First-principles data

Q: What does transition-state theory on rev-vdW-DF2//r2SCAN+rVV10 (no better than guessing on published processes) give for the initial uptake of HfCl4 with no inhibitor on Si(110)–H (1 H per top Si) versus amorphous SiO<sub>2</sub> with 4.1 OH per square nanometre (precursor partial pressure 10 Pa) (remark: this method missed its lab check on sticking probabilities; first steps on ideal surfaces, not a film's selectivity; one patch of a glass that a learned potential made; the limits are for a further step that takes 1 s or no time; the slab has a lower form; this approach missed its lab check on selectivity)?
A: The lower limit of the decimal logarithm of the uptake rate on H-passivated Si(110) relative to that on SiO<sub>2</sub> at 150 °C is -25.7, the lower limit of the decimal logarithm of the uptake rate on H-passivated Si(110) relative to that on SiO<sub>2</sub> at 250 °C is -21.2, the lower limit of the decimal logarithm of the uptake rate on H-passivated Si(110) relative to that on SiO<sub>2</sub> at 350 °C is -17.8, the upper limit of the uptake-rate contrast in decades, H-terminated Si(110) over SiO<sub>2</sub>, at 150 °C is -16.9, the upper limit of the uptake-rate contrast in decades, H-terminated Si(110) over SiO<sub>2</sub>, at 250 °C is -14.1 and the upper limit of the uptake-rate contrast in decades, H-terminated Si(110) over SiO<sub>2</sub>, at 350 °C is -11.8.